aqueous [CoCl2(H2O)4], octahedral, quartet by B3LYP-D4/C-PCM with no outer waters -> shortest Co–Cl bond distance 2.391 angstrom, d<sub>max</sub>(Co–Cl) 2.437 angstrom, shortest Co–O(water) distance 2.158 angstrom, longest Co–OH2 bond length 2.173 angstrom